Calculated properties

* interstitial O near the interface of amorphous La2O3 on amorphous SiO2, 5.3 Å into the amorphous La2O3 from interface 1, bonded to 3 La + 1 O at charge +2, bonded to 4 La at charge -2: HSE (remark: one site in one model; a metastable level; includes a wider rearrangement of the stack; the defect moves or rebonds away from this site; this method missed its lab check) thermodynamic transition level ε(-1/-2) relative to the valence band maximum of amorphous La₂O₃ 1.08 eV, trap level (-1/-2) below EC of a-La₂O₃ 3.65 eV, thermodynamic transition level ε(-1/-2) relative to the valence band maximum of amorphous SiO₂ 3.22 eV, trap level (-1/-2) below EC of a-SiO₂ 4.25 eV